Calculated properties

clean Cu(111) surface, Cl atom (in C2H6ClSi; bonded to Si, and to Cu of the surface) of reacted SiMe2Cl2 (split into C2H6ClSi (on Cu) and Cl (on Cu)), coverage 1.14 per nm² / r2SCAN ΔSCF on r2SCAN+rVV10 geometries (remark: its lab check passed, but had no case like this; other products may be lower) / core-level Cl 2p3/2 binding energy (from the Fermi level, calibrated to one measured line): 198.88 eV
bare amorphous InGaZnO4, Cl atom (bonded to Ga) of intact adsorbed GaCl3, coverage 0.86 per nm² / HSE06 ΔSCF on r2SCAN+rVV10 geometries (remark: its lab check passed, but had no case like this; one small patch, and a learned potential made the glass; partly dissociated, with a bond stretched by over 18%) / core-level Cl 2p3/2 binding energy (from the vacuum level of the adsorbate-free surface, calibrated to one measured line): 204.32 eV
hydroxylated rutile SnO2(110), with 4.7 terminal OH and 4.7 bridging OH per nm², Cl atom (in ClMoO2; bonded to Mo) of the adsorbed product of the step O-H* + MoO2Cl2 → O-MoO2Cl* + HCl, coverage 0.78 per nm² / PBEsol ΔSCF on r2SCAN+rVV10 geometries (remark: its lab check passed, but had no case like this; the product may have lower forms) / core-level Cl 2p3/2 binding energy (from the vacuum level of the adsorbate-free surface, calibrated to one measured line): 204.21 eV
hydroxylated w-ZnO(0001) with a bridging OH coverage of 5.6 nm⁻², Cl atom (bonded to Zn of the surface) of reacted AlMe2Cl (split into C2H6Al (on O) and Cl (on Zn)), coverage 0.92 per nm² / r2SCAN ΔSCF on r2SCAN+rVV10 geometries (remark: its lab check passed, but had no case like this; the slab has an unscreened polarization field; the slab's own field lowers the top's lines by roughly 0.2 eV against the substrate's; other products may be lower) / core-level Cl 2p3/2 binding energy (from the vacuum level of the adsorbate-free surface, calibrated to one measured line): 201.56 eV
clean RuAl(110) surface, Cl atom (bonded to B, and to Ru of the surface; one of 2 alike) of intact adsorbed BCl3, coverage 1.00 per nm² / RPBE ΔSCF on r2SCAN+rVV10 geometries (remark: its lab check passed, but had no case like this; at best metastable, as a reacted form is lower) / core-level Cl 2p3/2 binding energy (from the Fermi level, calibrated to one measured line): 200.66 eV
clean Ir(111) surface, Cl atom (in BCl2; bonded to B) of the adsorbed product of the step BCl3 → BCl2* + Cl*, coverage 0.98 per nm² / PBEsol ΔSCF on r2SCAN+rVV10 geometries (remark: its lab check passed, but had no case like this; the product may have lower forms) / core-level Cl 2p3/2 binding energy (from the Fermi level, calibrated to one measured line): 198.39 eV
clean (010)-oriented NiSi surface (Pnma convention, b shorter than a and c), Cl atom (bonded to W, and to Si of the surface; one of 2 alike) of intact adsorbed WOCl4, coverage 0.89 per nm² / RPBE ΔSCF on r2SCAN+rVV10 geometries (remark: its lab check passed, but had no case like this; the thin slab distorts; the surface is metastable, as it has a lower form; at best metastable, as a reacted form is lower) / core-level Cl 2p3/2 binding energy (from the Fermi level, calibrated to one measured line): 199.16 eV
hydroxylated monoclinic ZrO2 (-111) facet with 4.5 μ-OH groups per nm², Cl atom (in Cl2HSi; bonded to Si) of reacted SiHCl3 (split into Cl2HSi (on O and Zr) and Cl (on Zr)), coverage 0.75 per nm² / HSE06 ΔSCF on r2SCAN+rVV10 geometries (remark: its lab check passed, but had no case like this; other products may be lower) / core-level Cl 2p3/2 binding energy (from the vacuum level of the adsorbate-free surface, calibrated to one measured line): 203.13 eV
Si3N4(0001) (β phase, NH2: 6.0 nm⁻², NH: 6.0 nm⁻²), Cl atom (in ClH3NSi; bonded to Si) of the adsorbed product of the step N-SiHCl2* + NH3 → N-SiHCl(NH2)* + HCl (earlier: SiHCl3 binds at N-H and loses Cl as HCl), coverage 0.67 per nm² / HSE06 ΔSCF on r2SCAN+rVV10 geometries (remark: its lab check passed, but had no case like this; the product may have lower forms) / core-level Cl 2p3/2 binding energy (from the vacuum level of the adsorbate-free surface, calibrated to one measured line): 204.02 eV
TaN(100) (cubic, clean, distorted), Cl atom (bonded to Al) of intact adsorbed AlCl3, coverage 0.65 per nm² / r2SCAN ΔSCF on r2SCAN+rVV10 geometries (remark: its lab check passed, but had no case like this; the thin slab distorts; the surface is metastable, as it has a lower form; the slab is probably too thin, so it may be 0.4 eV off) / core-level Cl 2p3/2 binding energy (from the Fermi level, calibrated to one measured line): 200.36 eV
α-quartz SiO2(10-10) with 7.6 vicinal silanols per nm², Cl atom (in Cl3Hf; bonded to Hf; accepting an H bond from O; one of 3 alike) of the adsorbed product of the step O-H* + HfCl4 → O-HfCl3* + HCl, coverage 0.76 per nm² / r2SCAN ΔSCF on r2SCAN+rVV10 geometries (remark: its lab check passed, but had no case like this; the product may have lower forms) / core-level Cl 2p3/2 binding energy (from the vacuum level of the adsorbate-free surface, calibrated to one measured line): 204.52 eV
hydroxylated (-111) surface of monoclinic HfO2 with 2.3 terminal and 2.3 bridging OH groups per nm², Cl atom (bonded to Hf of the surface) of reacted SOCl2 (split into ClOS (on Hf and O) and Cl (on Hf)), coverage 0.76 per nm² / PBEsol ΔSCF on r2SCAN+rVV10 geometries (remark: its lab check passed, but had no case like this; other products may be lower) / core-level Cl 2p3/2 binding energy (from the vacuum level of the adsorbate-free surface, calibrated to one measured line): 203.26 eV
amorphous Al2O3 surface at a coverage of 7.2 F atoms per nm², Cl atom (bonded to Al, and to Al of the surface) of intact adsorbed AlCl3, coverage 0.90 per nm² / r2SCAN ΔSCF on r2SCAN+rVV10 geometries (remark: its lab check passed, but had no case like this; one small patch, and a learned potential made the glass; the surface is metastable, as it has a lower form; a bond of the surface opens) / core-level Cl 2p3/2 binding energy (from the vacuum level of the adsorbate-free surface, calibrated to one measured line): 206.15 eV
clean Mo(110) surface, Cl atom (bonded to 3 Mo of the surface) of the adsorbed product of the step MoCl5 → MoCl4* + Cl*, coverage 0.89 per nm² / PBEsol ΔSCF on r2SCAN+rVV10 geometries (remark: its lab check passed, but had no case like this; the product may have lower forms) / core-level Cl 2p3/2 binding energy (from the Fermi level, calibrated to one measured line): 199.41 eV
clean TiN(100) surface, Cl atom (bonded to Ti of the surface) of reacted SiH2Cl2 (split into ClH2Si (on Ti) and Cl (on Ti)), coverage 0.86 per nm² / RPBE ΔSCF on r2SCAN+rVV10 geometries (remark: its lab check passed, but had no case like this; other products may be lower) / core-level Cl 2p3/2 binding energy (from the Fermi level, calibrated to one measured line): 197.98 eV
bare Ru(0001), Cl atom (in Cl4W; bonded to W, and to Ru of the surface; one of 3 alike) of the adsorbed product of the step WCl5 → WCl4* + Cl*, coverage 0.99 per nm² / r2SCAN ΔSCF on r2SCAN+rVV10 geometries (remark: its lab check passed, but had no case like this; the product may have lower forms) / core-level Cl 2p3/2 binding energy (from the Fermi level, calibrated to one measured line): 198.86 eV